## YScIn2N4 (No. 10), Pb on the Sc site, 1 in 4
PBEsol results
substitution energy E_sub: 6.07 eV

## InAlP2 (No. 6), C on the P site (site 1 of 6), 1 in 12
PET-OMAD-S (machine-learned potential) results
substitution energy E_sub: 2.80 eV

## MoO3-II, Co on the Mo site, 1 in 8
rVV10 results
substitution energy E_sub: 7.33 eV

## Ag2VAsO6 (No. 2), Ti on the As site, 1 in 4
r²SCAN results
substitution energy E_sub: -4.09 eV